Computed values

Zr on a Hf site at the (101) twin boundary of monoclinic HfO₂, substitution for Hf, distance to boundary plane 1.6 Å, q = 0, one solute atom every 0.82 nm² | r²SCAN (remark: not checked against measurements) | E_seg relative to a substitutional site in bulk HfO₂ (negative if bound): -0.04 eV